{"compound": "BaSrIrO4", "space_group": "Cmmm", "method": "DFT-PBEsol", "remark": "doubtful: the cells may be in different spin or electronic states, so their differences needn't come from the stated change", "average DOS within approximately ±0.4 eV of the Fermi level [states/eV per atom]": 0.452}